Calculated properties

With binary-encounter-Bethe (BEB) theory on Hartree-Fock orbitals with an ωB97M-V threshold, we obtain for gaseous Si(OEt)2 (name: diethoxosilicon) (remark: not checked against measurements) a peak total electron-impact ionization cross section of 16.2 Å² and an electron energy at the peak of the ionization cross section of 79 eV.
With binary-encounter-Bethe (BEB) theory on Hartree-Fock orbitals with an ωB97M-V threshold, we obtain for gaseous MoO2 (name: molybdenum dioxide) (remark: not checked against measurements; Hartree-Fock's electronic state may differ from DFT's) a peak total electron-impact ionization cross section of 7.37 Å² and an electron energy at the peak of the ionization cross section of 88 eV.